Computed values

- Mo (molybdenum) (space group Im3̄m), ordered substitutional alloy with Se occupying 1/16 of the Mo sites, uncharged Mo₁₅Se ordered cell, symmetry Pm-3m: RPBE mean a-axis lattice parameter in terms of the host cell 3.176 Å
- TiN (titanium(III) nitride) (space group Fm3̄m), ordered substitutional alloy with F occupying 1/8 of the N sites, neutral Ti8N7F cell of symmetry Fm-3m: RPBE mean a-axis lattice parameter in terms of the host cell 4.319 Å